Calculated properties

crystal, space group, experiment, functional, remark, result
BiMnVO5, P21/c, -, r2SCAN+U, the magnetic order is undecided, maximum atomic magnetic moment μ_max 4.14 Bohr magnetons; μ0M 0.50 T; E(lowest non-FM order) − E(FM) -1 meV per magnetic atom
PdMnAs, No. 62, -, r2SCAN, -, maximum atomic magnetic moment μ_max 4.08 Bohr magnetons; μ0M 0.97 T; absolute spin polarisation at the Fermi level 89 %; E(lowest non-FM order) − E(FM) 36 meV per magnetic atom
Ti3Fe7O15, No. 9, -, r2SCAN+U, -, maximum atomic magnetic moment μ_max 3.93 Bohr magnetons; μ0M 0.00 T; E(lowest non-FM order) − E(FM) -77 meV per magnetic atom
hematite (Fe2O3), -, "ordered moment 5 μB (α, corundum, for Fe), saturation magnetisation 0.00314 T (α (hematite, corundum type), weak moment of canted antiferromagnet)", r2SCAN+U, -, maximum atomic magnetic moment μ_max 3.89 Bohr magnetons; μ0M 0.00 T; E(lowest non-FM order) − E(FM) -254 meV per magnetic atom
TiV3O9, Cc, -, r2SCAN+U, the magnetic order is undecided, maximum atomic magnetic moment μ_max 0.57 Bohr magnetons; μ0M 0.058 T; E(lowest non-FM order) − E(FM) 1 meV per magnetic atom
FeTaSi, No. 62, -, r2SCAN, -, maximum atomic magnetic moment μ_max 2.17 Bohr magnetons; μ0M 0.00 T; absolute spin polarisation at the Fermi level 0.00 %; E(lowest non-FM order) − E(FM) -80 meV per magnetic atom
NiAsO3, P21/c, -, r2SCAN+U, -, maximum atomic magnetic moment μ_max 1.70 Bohr magnetons; μ0M 0.00 T; E(lowest non-FM order) − E(FM) -6 meV per magnetic atom
211 MAX phase AlCr2C, -, -, r2SCAN, -, maximum atomic magnetic moment μ_max 1.32 Bohr magnetons; μ0M 0.00 T; absolute spin polarisation at the Fermi level 0.00 %; E(lowest non-FM order) − E(FM) -75 meV per magnetic atom
La3MnFeS7, P63, -, r2SCAN, -, maximum atomic magnetic moment μ_max 4.23 Bohr magnetons; μ0M 0.00 T; E(lowest non-FM order) − E(FM) -75 meV per magnetic atom
L21 GaMnCo2, -, "ordered moment 3 μB (L21, for Mn), saturation moment per atom 1 μB (cubic Heusler)", r2SCAN, -, maximum atomic magnetic moment μ_max 2.95 Bohr magnetons; μ0M 1.12 T; absolute spin polarisation at the Fermi level 20 %; E(lowest non-FM order) − E(FM) 26 meV per magnetic atom
CoYC, No. 131, -, r2SCAN, -, maximum atomic magnetic moment μ_max 1.34 Bohr magnetons; μ0M 0.00 T; absolute spin polarisation at the Fermi level 0.00 %; E(lowest non-FM order) − E(FM) -70 meV per magnetic atom
NiNa2H5, No. 129, -, r2SCAN, -, maximum atomic magnetic moment μ_max 0.39 Bohr magnetons; μ0M 0.00 T; E(lowest non-FM order) − E(FM) -44 meV per magnetic atom